{"compound": "C15H7Cl2N4O2", "space_group": "P21/c", "method": "r2SCAN+D3(BJ)", "hole mass (harmonic mean over directions) [m_e]": 1.194}
{"compound": "LaCoSi2", "space_group": "Cmcm, no. 63", "system": "lattice parameters set to LaRhSi2 values", "method": "GGA-PBEsol", "density of states within about 0.2 eV of the Fermi level [states/eV per atom]": 0.634}
{"compound": "BaCaMnO4", "space_group": "I4mm", "system": "+1% uniaxial strain along [001]", "method": "GGA-PBEsol", "largest spin moment on one atom [μB]": 2.361, "energy relative to the unstrained cell [meV/atom]": 0.379, "uniaxial stress, positive in tension [GPa]": 0.905}
{"compound": "Ba3NbFe2S9", "space_group": "P-3m1, no. 164", "system": "at 1 gigapascals", "method": "HSE06 hybrid DFT", "density of states within about 0.4 eV of the Fermi level [states/eV per atom]": 0.277, "spin polarisation near the Fermi level [%]": 1.60, "largest spin moment on one atom [μB]": 3.943}
{"compound": "TiMn2In", "space_group": "P4/mmm, no. 123", "method": "TM", "remark": "doubtful", "magnetic moment [μB/atom]": 0.79}
{"compound": "Cr2TaZrC4", "space_group": "P2/m, no. 10", "method": "MACE-MPA-0 (machine-learned potential)", "remark": "not the ground state; without LO-TO splitting", "highest zone-center phonon [cm-1]": 646}
{"compound": "TiNb2Mo3", "space_group": "Cmmm, no. 65", "system": "(010) biaxial strain, ε∥ = +1.5%, ε⊥ = 0", "method": "GGA-PBEsol", "density of states within about 0.2 eV of the Fermi level [states/eV per atom]": 1.067, "energy relative to the unstrained cell [meV/atom]": 9.066, "mean in-plane stress, positive in tension [GPa]": 6.430}
{"compound": "NiCu5", "space_group": "Cmmm, no. 65", "method": "HISS", "density of states within about 0.2 eV of the Fermi level [states/eV per atom]": 0.218}
{"compound": "Sr3NiAs2O9", "space_group": "P-3m1, no. 164", "method": "HSE06 hybrid DFT", "largest spin moment on one atom [μB]": 1.744}
{"compound": "InBAs2", "space_group": "R3m, no. 160", "method": "GGA-PBEsol", "formation energy [eV/atom]": 0.25}
{"compound": "NaCa3Ta2O9", "space_group": "P-3m1, no. 164", "method": "GGA-PBEsol", "volume [Å³/atom]": 13.1}
{"compound": "Cu3Sn2Sb", "space_group": "P4/mmm, no. 123", "method": "HSE06 hybrid DFT", "calculated band gap [eV]": 0.00}
{"compound": "KPtF3", "space_group": "Pm-3m, no. 221", "method": "r2SCAN meta-GGA", "density of states within about 0.2 eV of the Fermi level [states/eV per atom]": 0.261}
{"compound": "Co2Ir2NiAg", "space_group": "Amm2, no. 38", "system": "spiral magnetic structure, 120° turn angle", "method": "GGA-PBEsol", "remark": "doubtful", "energy relative to the parallel start [meV per Co atom]": 59.75}
{"compound": "CH6BF4N3", "space_group": "R3m, no. 160", "system": "at 3 gigapascals", "method": "HSE06+BSE", "binding energy of the lowest direct exciton [eV]": 1.859, "energy of the lowest bright exciton [eV]": 5.576, "refractive index at 589 nm with excitons": 1.594}
{"compound": "FePd5Sb", "space_group": "P4/mmm, no. 123", "system": "[110] axis strained by -2.25%, remaining dimensions unchanged", "method": "HSE06 hybrid DFT", "density of states within about 0.4 eV of the Fermi level [states/eV per atom]": 0.199, "largest spin moment on one atom [μB]": 3.924}
{"compound": "Al5P3As2", "space_group": "C2, no. 5", "method": "GFN1-xTB (tight binding)", "remark": "without LO-TO splitting", "highest zone-center phonon [cm-1]": 406}
{"compound": "PbMn2F6", "space_group": "P-31m, no. 162", "method": "PET-OMat-S (machine-learned potential)", "bulk modulus [GPa]": 59}
{"compound": "Co3Ni2Si5", "space_group": "C2/m, no. 12", "method": "GGA-PBEsol", "formation energy [eV/atom]": -0.49}
{"compound": "PtAl5", "space_group": "P-3m1, no. 164", "system": "lattice parameters set to NiAl5 values", "method": "GGA-PBEsol", "density of states within about 0.2 eV of the Fermi level [states/eV per atom]": 0.355, "shear modulus (Hill average) [GPa]": 48.83, "Young's modulus (Hill average) [GPa]": 131.1, "elastic constant C11 [GPa]": 209.9, "elastic constant C12 [GPa]": 113.4, "elastic constant C13 [GPa]": 90.31}
{"compound": "YCdAsO", "space_group": "P4/nmm, no. 129", "system": "lattice parameters set to YZnAsO values", "method": "MACE-MPA-0 (machine-learned potential)", "bulk modulus [GPa]": 110}
{"compound": "LiZrCoSi", "space_group": "P4/nmm, no. 129", "method": "PBEsol+DMFT", "calculated band gap [eV]": 0.00}
{"compound": "CaAuAg3", "space_group": "I4mm, no. 107", "system": "lattice parameters set to CaAuCd3 values", "method": "MACE-MPA-0 (machine-learned potential)", "elastic constant C44 [GPa]": 11.58, "Poisson's ratio (Hill average)": 0.330, "longitudinal speed of sound in a polycrystal [km/s]": 2.352, "transverse speed of sound in a polycrystal [km/s]": 1.185, "elastic Debye temperature [K]": 135.2}
{"compound": "GaBPAs", "space_group": "R3m, no. 160", "method": "GGA-PBEsol", "remark": "without LO-TO splitting", "highest zone-center phonon [cm-1]": 713}